Computed values

crystal	system	method	remark	result
the gas-phase dissociative ionization e⁻ + MoF4(NH2) → MoF3(NH2)⁺ + F + 2 e⁻	-	B2GP-PLYP-D3(BJ)//ωB97X-D3(BJ)	not checked against measurements	thermodynamic threshold energy at 0 K 12.74 eV
α-Al2O3(0001) (hydroxylated, bridging OH: 15.3 nm⁻²)	band of the rock of CH3 bonded to C (the higher in wavenumber of 2 such; 3 modes per cell) at the reacting site after the step O-H* + Hf(MeCp)2Me(OMe) → O-Hf(MeCp)2(OMe)* + CH4, 1.4 nm² cell	rev-vdW-DF2	such values missed their lab check in r2SCAN+rVV10; the product may have lower forms	intensity-weighted average harmonic wavenumber 1009 cm^-1
H-covered Si(110)	band of the Ge-H stretch of GeH bonded to Ge and two Si (2 modes per cell) at the reacting site before the step H* + H* → H2(g) (at two bonded surface atoms (Ge-H and Ge-H)), 1.3 nm² cell	PBEsol	-	d_avg of the bonds involved in the stretching mode 1.548 Å
iodine–cesium neutral-atom pair in isolation	lowest electronic state found, spin-unrestricted	scalar-relativistic r2SCAN	-	⟨S^2⟩ at 2.4 Å separation 0.00; ⟨S^2⟩ at 2.6 Å separation 0.00; ⟨S^2⟩ at 2.8 Å separation 0.00
PF3_ad on the Si-terminated (112) facet of tetragonal MoSi2 in the presence of 15.7 preadsorbed silicon atoms per nm²	1.65 nm² cell	optB88-vdW//rev-vdW-DF2	the same calculation in rev-vdW-DF2 missed its lab check on clean surfaces; the search may have missed a lower arrangement of the layer; the layer is metastable; the clean surface's cell may differ in width	adsorption energy difference from the bare surface (positive if weaker) -0.15 eV
the gas-phase dissociation Fe(CO)4(CNMe) → Fe(CO)3(CNMe) + CO	CNMe: methyl isocyanide	ωB97M-V//ωB97X-D3(BJ)	not checked against measurements; the double hybrid and the other functionals disagree; a ground state's spin is unsure	BDE at 0 K 1.31 eV
amorphous phase of InGaZnO4 (270 K/ps quench)	24 Zn atoms, defect-free, quenched sample 6	HSE06 on r2SCAN geometries	such values missed their lab check; a learned potential made the glass	⁶⁷Zn C_Q magnitude averaged over all sites 25.4 MHz; mean zinc-67 quadrupolar coupling magnitude C_Q for the 19 atoms with 4 oxygen nearest neighbours 24.9 MHz; mean zinc-67 quadrupolar coupling magnitude C_Q for the 4 atoms with 5 oxygen nearest neighbours 22.1 MHz
free-standing (110) slab of polar orthorhombic (Pca21) HfO2 with 8 cation layers	polar axis c, 1×2 cell, bare	one-shot HSE06 on r2SCAN+rVV10 orbitals and geometries	not checked against measurements	surface energy per unit area (mean of both faces) 1.67 J/m²; excess energy over the monoclinic bulk crystal (space group P21/c) 547.6 meV per cation; energy of the parent bulk crystal relative to the bulk monoclinic (P21/c) phase 71.9 meV per cation
anatase TiO2 with 4 F for O and 1 Ti vacancy in 8 formula units	lowest arrangement found, stress-free, space group P2	HSE06 on r2SCAN+rVV10 geometries	not checked against measurements	calculated band gap 3.71 eV
(0001) face of alpha-quartz SiO2 bearing 9.7 geminal silanols per square nanometer	etch step (*O)Si(OH)3 + H2O(g) → *OH + Si(OH)4(g) (H2O breaking the last Si-O back bond; once the site has reacted with 1 H2O), 1.44 nm² cell	RPBE//r2SCAN+rVV10	r2SCAN+rVV10 missed its lab check on barriers; a higher saddle may lie on the way	activation energy from the adsorbed state 1.56 eV; TS energy relative to isolated reactants 1.27 eV; ΔE‡_rev (adsorbed products → TS) 1.53 eV
the aqueous cleavage of the Sn-O bond of Sn(CH3)(OH)2-OSn(OH)2CH3 (a cluster model of a tin-oxo resist) by water	3 further explicit waters, in pure water, hydrolysis	ωB97M-V/C-PCM//B3LYP-D4	this method missed its lab check; includes the metal's uptake of water; the metal may hold too few waters; forms with a further bridge, which can be much lower, were left out	Gibbs free energy of the reactant complex relative to the separated reactants at 25 °C 4.0 kJ mol⁻¹; Gibbs energy of activation Δ‡G from separated reactants (tin–oxygen bond cleavage, T = 25 °C) 19.7 kJ mol⁻¹; free energy of the product complex with respect to the isolated reactants at 25 °C 12.2 kJ mol⁻¹
O vacancy holding two H in amorphous In-Ga-Zn oxide (In:Ga:Zn = 2:1:1)	mean over sites	HSE06 (relaxed in HSE06) + transition-state theory with r2SCAN prefactors	a learned potential made the glass; not checked against measurements	log10 rate constant (s⁻¹) for the lowest-barrier conversion of two metal-bound H into one metal-bound H and a hydroxyl, q = 0, T = 100 °C 1.0; log10 rate constant (s⁻¹) for the lowest-barrier conversion of two metal-bound H into one metal-bound H and a hydroxyl, q = 0, T = 250 °C 4.5; log10 rate constant (s⁻¹) for the lowest-barrier conversion of two metal-bound H into one metal-bound H and a hydroxyl, q = 0, T = 400 °C 6.4